{"compound": "cristobalite-like GeSe2", "space_group": "#122", "system": "N interstitial", "method": "r2SCAN+rVV10", "remark": "this charge state isn't settled", "shortest N–Ge bond length, q = -3 [Å]": 1.88}